At the PBEsol level, Co3Ni4Pt (P2/m) shows a mean distance between the platinum site and the 12 closest atoms of 2.534 angstrom.
According to r2SCAN, CrRu2Pt6 (C2/m, #12) (remark: not the ground state; doubtful) has a mean distance between the platinum site and the 12 closest atoms of 2.768 angstrom.